Computed values

[DD-RSH-CAM] ordered Ga0.5Al0.5Sb in #115, I dopant on a Sb site, ordered phase of the alloy: I–Al nearest-neighbour bond length for charge 0 = 2.77 angstrom, displacement of I from the lattice site in charge state 0 = 0.08 angstrom